At the r2SCAN+rVV10 level, barium lanthanum indium sulfide (Ba₂LaInS₅) (Cmc2₁) (600 K) shows a third- to second-order force ratio F_3/F_2 in percent at classical thermal displacements of 29, a four-phonon percentage of the total scattering rate of heat-carrying phonons of 17 and a coherences' conductivity κ_C as a percentage of total lattice thermal conductivity of 29. At the r2SCAN+SOC level, holes in C₁₆H₂₀FeN₁₄S₂ (P-1) (remark: The holes are so heavy that they may hop rather than move in bands, which the calculation assumes) shows a Seebeck coefficient at room temperature and a carrier concentration of 1e+18 cm⁻³ of 743 uV/K, a Seebeck coefficient at room temperature and a carrier concentration of 1e+19 cm⁻³ of 544 uV/K, a Seebeck coefficient at room temperature and a carrier concentration of 1e+20 cm⁻³ of 345 uV/K and a Seebeck coefficient at room temperature and a carrier concentration of 1e+21 cm⁻³ of 140 uV/K. According to r2SCAN+rVV10, palladium chromium oxide (Pd₂CrO₆) (P-1) (600 K) has a median v_g of heat-carrying phonons along the direction of lowest κ of 1.6 km/s and a median relaxation time of heat-carrying phonons along the lowest-κ direction of 14 ps. According to r2SCAN+SOC, holes in Li(NH₃)B₃H₈ (Cc) (remark: The holes are so heavy that they may hop rather than move in bands, which the calculation assumes) has a Seebeck coefficient at 900 K and a carrier concentration of 1e+18 cm⁻³ of 830 uV/K, a Seebeck coefficient at 900 K and a carrier concentration of 1e+19 cm⁻³ of 632 uV/K, a Seebeck coefficient at 900 K and a carrier concentration of 1e+20 cm⁻³ of 434 uV/K and a Seebeck coefficient at 900 K and a carrier concentration of 1e+21 cm⁻³ of 235 uV/K.